Calculated properties

| Formula | Space group | System | Method | Remark | Result |
|---|---|---|---|---|---|
| C2HgN2Te2 | Cmce, no. 64 | - | r2SCAN+D3(BJ) | - | density of states within about 0.4 eV of the Fermi level 0.344 states/eV per atom |
| Cu2SnSeTe2 | Cmc21, no. 36 | - | BEEF-vdW | - | density of states within about 0.4 eV of the Fermi level 0.308 states/eV per atom |
| WTiSn2Se8 | C2/m, no. 12 | (001) plane strained biaxially by +1%, remaining dimensions unchanged | r2SCAN | doubtful: the average over energy may be far from the value at the Fermi level itself, and can even change the other way | density of states within about 0.4 eV of the Fermi level 0.461 states/eV per atom |
| Y6Cu4AgAu | I4/mmm, no. 139 | - | LDA | - | density of states within about 0.4 eV of the Fermi level 0.734 states/eV per atom |
| ZrNbW4Cr2N4 | I4mm | -2.4% uniaxial strain along [001] | PBEsol | - | density of states within about 0.4 eV of the Fermi level 0.364 states/eV per atom; energy relative to the unstrained cell 11.18 meV/atom; uniaxial stress, positive in tension -12.64 GPa |
| Co2PdSe4 | P1, no. 1 | atomic ordering with P1 symmetry | LDA | - | density of states within about 0.4 eV of the Fermi level 0.828 states/eV per atom |
| CoPt7 | Fm-3m, no. 225 | antiferromagnetic order between adjacent (111) planes | TM | - | density of states within about 0.4 eV of the Fermi level 1.093 states/eV per atom; largest spin moment on one atom 2.191 μB |
| Al5Cd | Pmma, no. 51 | - | r2SCAN+SOC | - | density of states within about 0.4 eV of the Fermi level 0.355 states/eV per atom |